DFT results

[r2SCAN+rVV10] tetragonal Cu4O3 (I4_1/amd): enthalpy of formation = -0.7 eV per atom
[r2SCAN] tetragonal CaSc2GaC (P4/mmm): theoretical density = 3.52 g/cc, E_hull (compound itself excluded from the hull) = 194 meV per atom, E_coh = 4.56 eV per atom, Fermi-level density of states = 0.77 per eV per atom
[HSE06] orthorhombic CoSbS (Pca2_1): calculated minimum vertical gap between the valence and conduction bands = 1.51 eV [experiment: CoSbS (pararammelsbergite type, Pbca): band gap 0.5 eV (thermal gap, from data above 600 K, resistivity vs temperature)]
[HSE06] Tl3AsO3 (P63): calculated band-gap energy = 2.2 eV
[PBE] Be5B2 (I41/amd): net spin moment = 0.0 Bohr magnetons per atom
[HSE06] Ag2Se (R-3): calculated minimum vertical gap between the valence and conduction bands = 2.71 eV [experiment: Ag2Se (P212121): band gap 0.08 eV (293 K)]
[r2SCAN] A15 Mo3Be: shear modulus = 115 GPa, E = 297 GPa
[r2SCAN+rVV10] Zn2GaZr2N5 (R3m): V/N = 12 Å^3/atom